DFT results

Compound	Case	Theory	Remark	TS bond distance of the O–O bond cleaved in the reaction [angstrom]	TS imag. freq. (lower limit) [cm⁻¹]
H-terminated 4H-SiC(000-1) (one H per surface C atom)	etch step H2O2(g) → H2O (near the surface, with no covalent bond to it) + O (on the site's neighbour Si and a further C), with the surface's Si-C parted (the first reaction of H2O2 near the C-Si back bond of (*Si)3CH), in-plane cell area of 0.98 nm²	r2SCAN+rVV10	a structure isn't fully relaxed; on the hexagonally stacked one of this polytype's two terraces	2.05	603